First-principles data

ordered Zr0.5Ti0.5Ge (space group P4/mmm)
functional: LDA
bulk modulus: 125 GPa

TaSiC2 (space group P3m1)
functional: MACE-MPA-0 (machine-learned potential)
bulk modulus: 169 GPa

L21 CrCo2Si
functional: PET-OMat-S (machine-learned potential)
bulk modulus: 217 GPa

YAl2 (space group Fd-3m)
functional: rev-vdW-DF2
bulk modulus: 80 GPa
experiment: bulk modulus 80 GPa

PbLaLi2 (space group Fm-3m)
functional: GGA-PBEsol
bulk modulus: 42 GPa

ordered Mg0.25Cd0.5Hg0.25S (space group Cm)
functional: MACE-MPA-0+D3(BJ) (machine-learned potential)
bulk modulus: 57 GPa

FeZrP (space group P-62m)
functional: SevenNet-l3i5 (machine-learned potential)
bulk modulus: 222 GPa

GaAl2As2Bi (space group P3m1)
functional: LDA
bulk modulus: 61 GPa

B2NP (space group P-6m2)
functional: LDA
bulk modulus: 97 GPa

SnCe2O6 (space group P-3m1)
functional: SevenNet-l3i5 (machine-learned potential)
bulk modulus: 181 GPa

MoZrK2O6 (space group P4/mmm)
functional: PET-OMat-S (machine-learned potential)
bulk modulus: 140 GPa

Al8Cu3Pt (space group C222)
functional: PET-OMAD-S (machine-learned potential)
bulk modulus: 110 GPa